Calculated properties

Formula & Space group & Theory & Remark & Lead of parallel spins over the best other order [meV per magnetic atom] \\
\hline
Fe$_2$Zn & C2/m & DFT (r2SCAN) & - & 5 \\
Dy$_6$Ni$_{16}$Al$_7$ & Fm$\bar{3}$m & DFT (r2SCAN) & 4f moments left out & 9 \\
NbCo4In & F-43m & DFT (r2SCAN) & - & 15 \\
Gd$_3$Ir$_2$Te & Pmn2$_1$ & r2SCAN+rVV10 & the magnetic order is undecided & 0.0 \\
Ni9O14 & P-1 & r2SCAN+U & - & -43 \\
Ti$_4$Al$_2$Bi & P4/nmm & DFT (r2SCAN) & - & -60 \\
NiMnF$_8$ & Imm2 & r2SCAN+rVV10 & - & -1 \\
Fe$_5$(BO$_3$)$_4$ & P$\bar{1}$ & r2SCAN+U & - & -44 \\
Mn$_3$Nb$_8$O$_{16}$ & Pmna & DFT (r2SCAN) & - & 7 \\
Sr$_5$Ru$_8$O$_{24}$(O$_2$)$_2$ & P$\bar{1}$ & DFT (r2SCAN) & - & -199.1 \\
CaRhO$_3$ & R$\bar{3}$ & DFT (r2SCAN) & the magnetic order is undecided & 0.4 \\
Zr2TiVN4 & R-3m & DFT (r2SCAN) & - & -223 \\